Computed values

Formula & Symmetry & System & Functional & Remark & Result \\
\hline
Ba$_3$Mg$_2$In$_7$ & R$\bar{3}$m, #166 & - & HSE03 & - & calculated VBM–CBM gap 0.0 eV \\
BaMnF$_4$ (010) surface & Cmc2$_1$, #36 & thickness t = 15.1 Å & DFT (PBEsol) & not the ground state & ionization energy 3.9 eV \\